Computed values

trigonal ZnCdBa2O2S2(11-20) surface [P3m1], film thickness 6.1 Å by HSE06 => specific surface energy 0.50 J/m2
Rh3Cu7 [C2/m], (110) surface, 14.1 Å film by SG4 (remark: doubtful: it includes the strain energy of another functional's geometry) => specific surface energy 2.20 J/m2
Sc5Co4Ga [P4/mmm], (110) surface, 4.4 Å film by PBEsol => specific surface energy 1.62 J/m2
orthorhombic NiLaGe2(0 0 1) surface [Pnma], film thickness 5.2 Å by PBEsol => specific surface energy 1.28 J/m2
hexagonal Co3La3Sb(0001) surface [P6_3/m], film thickness 4.2 Å by r2SCAN => specific surface energy 0.95 J/m2
Ba2Pt4InSn [P-3m1], (10-10) surface, 12.0 Å film by SevenNet-0 (machine-learned potential) => specific surface energy 0.92 J/m2
hexagonal ordered W0.5Mo0.5Ge(11-20) surface [P-6m2], film thickness 11.1 Å by r2SCAN => specific surface energy 2.18 J/m2
tetragonal ordered Hf0.6Zr0.4C(1 1 0) surface [I4/mmm], film thickness 4.6 Å by SevenNet-0 (machine-learned potential) => specific surface energy 1.68 J/m2